Calculated properties

| compound | space group | functional | unit-cell edge length a [angstrom] | lattice constant c [angstrom] |
|---|---|---|---|---|
| Ti2In3 | P4/m | r2SCAN meta-GGA | 6.765 | 4.313 |